First-principles data

formula & system & functional & remark & base-10 logarithm of the uptake rate on W(110) relative to Si$_3$N$_4$ at 250 °C & base-10 logarithm of the uptake rate on W(110) relative to Si$_3$N$_4$ at 400 °C \\
\hline
bare W(110) versus amorphous Si3N4 with 4.3 NH2 and 4.3 NH per nm² & initial uptake of MoCl5 after the inhibitor 1,3-diisopropylimidazol-2-ylidene (100 Pa; a full layer wherever it stays), precursor at 10 Pa & transition-state theory on rev-vdW-DF2//r2SCAN+rVV10 (no better than guessing on published processes) & this method missed its lab check on sticking probabilities; first steps on ideal surfaces, not a film's selectivity; one patch of a glass that a learned potential made; the slab has a lower form; this approach missed its lab check on selectivity; uptake on Si3N4 may be too high; uptake on W(110) may be too high & 0.0 & 0.5 \\